First-principles data

We ran r²SCAN+rVV10 on the reaction Ge-H* + SiCl4 → Ge-Cl* + SiHCl3 on H-passivated Ge(100)-2×1 with each dimer atom bonded to one H (1.28 nm² supercell) and found that its final-state (FS) bond length of the new Ge–Cl bond is 2.19 Å.